First-principles data

1. bare Cu(111), reaction Hf(NEtMe)4 → C12H31HfN4* + H* (by C-H scission; Hf(NEtMe)4 = tetrakis(ethylmethylamido)hafnium) at a full inhibitor layer of acetic acid (bound by AcOH → C2H3O2* + ½ H2; 6.7 per nm²), less one molecule per cell,, 1.48 nm² cell, gas at 10 Pa: transition-state theory on r²SCAN+rVV10 (remark: not checked against measurements; a product has no bond to the surface, and might desorb; an unconfirmed saddle; the inhibitors move aside, over an unknown barrier; with estimated vibrations) log10 of the reverse rate constant in s⁻¹ (250 °C) 7.0
2. the reaction Zn(C2H5)2* + MoF5* → Zn(C2H5)2F* + MoF4* on Mo(110): harmonic transition-state theory on r²SCAN+rVV10//rev-vdW-DF2 (remark: the same calculation in rev-vdW-DF2 missed its lab check on barriers; a bond is so stretched that an adsorbate may be little more than its pieces; no saddle, as the path falls straight to the products) log10 of the backward rate constant in s⁻¹ (300 °C, per site at unit coverages) 8.3
3. polar orthorhombic (Pca21) ZrO2 with Ge on 6.25% of the cation sites, (001) film at -3% biaxial strain, one quasi-random Zr30Ge2O64 cell, uniform polarization reversal through the tetragonal structure: DFT (LDA) (remark: the same calculation in r2SCAN+rVV10 missed its lab check; real films switch at far lower fields) intrinsic coercive field from the path's steepest slope (forward) 10.4 MV/cm, intrinsic coercive field from the path's steepest slope (backward) 8.6 MV/cm
4. F-terminated Si(100)-(2×1) (one F per dimer atom), one impact of a neutral 15 eV Ar atom, incident along the normal, on a line that passes 1.31 Å from Si 2.5 Å below the top and 0.63 Å from Si 3.9 Å below the top, slab at 0 K: r²SCAN molecular dynamics (remark: one trajectory, not a mean) kinetic energy of the atoms that stay (at the run's end, after 341 fs) 4.19 eV, gain in potential energy (at the run's end, after 341 fs) 5.15 eV, energy carried off by the damping that stands for the surrounding solid (at the run's end, after 341 fs) 2.86 eV
5. pair of neutral B and Rh atoms in vacuum, lowest electronic state found, positive if the Rh end is positive: scalar-relativistic r²SCAN dipole moment (0.9 Å apart) 1.68 D, dipole moment (1 Å apart) 2.46 D, dipole moment (1.1 Å apart) 2.80 D, dipole moment (1.2 Å apart) 2.98 D, dipole moment (1.3 Å apart) 3.08 D, dipole moment (1.4 Å apart) 3.13 D
6. monoclinic HfO2 in P21/c, Mg on Hf's site, charge 0, atom: Mg with 7 O at 2.03 to 2.33 Å, part of the defect: HSE06 ΔSCF on r²SCAN geometries (remark: such values missed their lab check, which had only other elements; the frozen core may make Mg's shifts 10 to 20% too large) core-level Mg 2p binding-energy shift (relative to Mg on Hf's site at charge -2) 0.63 eV
7. gas-phase reaction La(NMe2)3 → LaH(NMe2)2 + MeN=CH2: transition-state theory on CCSD(T)//PBE0-D3(BJ) (remark: not checked against measurements; the saddle lies below the separated products) log10 of the high-pressure rate constant in s⁻¹ (200 °C) -1.4, log10 of the high-pressure rate constant in s⁻¹ (300 °C) 2.3, log10 of the high-pressure rate constant in s⁻¹ (400 °C) 4.8
8. reaction CpH* → (Cp)* + H* on Ni-terminated δ-Ni2Si(100) (axes b < a < c): harmonic transition-state theory on rev-vdW-DF2 (remark: this method missed its lab check on barriers) log10 of the forward rate constant in s⁻¹ (200 °C) 3.8, log10 of the forward rate constant in s⁻¹ (300 °C) 5.5, log10 of the forward rate constant in s⁻¹ (400 °C) 6.7, log10 of the backward rate constant in s⁻¹ (300 °C, per site at unit coverages) 6.4, log10 of the reaction probability per collision from the gas (300 °C) 0.0